Computed values

With transition-state theory on rev-vdW-DF2//r²SCAN+rVV10, we obtain for the reaction SiH2Cl2(g) → SiH2Cl* + Cl* (dissociative adsorption; SiH2Cl goes to the Si rest atom and Cl to the Si adatom) at an adatom and the nearest rest atom (bare Si and bare Si) on unpassivated Si(111)-2×2 surface with silicon adatoms (1.54 nm² slab cell) (remark: r2SCAN+rVV10 missed its lab check on barriers) a log10 of the rate constant of crossing the barrier in s⁻¹ (from the adsorbed state, 800 °C) of 10.4 and a log10 of the rate constant of crossing the barrier in s⁻¹ (from the adsorbed state, 1000 °C) of 10.6.

With transition-state theory on r²SCAN+rVV10, we obtain for the reaction PH2* → PH* + H* (decomposition of an adsorbed fragment; the group's H moves to a surface Si atom that is two bonds from its site, and its P atom bonds to a surface Ge atom that is two bonds from its site) at the two atoms of one dimer (Si-PH2 and Si-H) on otherwise clean Si(001)-2×1, with one Ge atom in the nearest like top site that isn't bonded to the site (2.36 nm² cell) (remark: this method missed its lab check on barriers; a bare dimer is flat rather than buckled in some state; a spin crossing wasn't calculated) a log10 of the rate constant of crossing the barrier in s⁻¹ (400 °C) of 6.8, a log10 of the rate constant of crossing the barrier in s⁻¹ (600 °C) of 8.1, a log10 of the rate constant of crossing the barrier in s⁻¹ (800 °C) of 9.0 and a log10 of the rate constant of crossing the barrier in s⁻¹ (1000 °C) of 9.6.

Calculations on the etch step (*O)3Si(OH) + HF(g) + NH3(g) → (*O)2SiF(OH) + *OH + NH3(g) (HF breaking the Si-O back bond, with NH3 as the proton's relay) on α-quartz SiO2(10-10) with 7.6 vicinal silanols per nm² (periodic slab with a lateral area of 1.31 nm²) with transition-state theory on HSE06-D3(BJ)//r²SCAN+rVV10 with a CCSD(T) cluster correction (remark: r2SCAN+rVV10 missed its lab check on barriers; the products lie above the transition state) yield a log10 of the rate constant of crossing the barrier in s⁻¹ (from the adsorbed state, 25 °C) of -13.7, a log10 of the rate constant of crossing the barrier in s⁻¹ (from the adsorbed state, 250 °C) of -2.7 and a log10 of the rate constant of crossing the barrier in s⁻¹ (from the adsorbed state, 600 °C) of 3.2.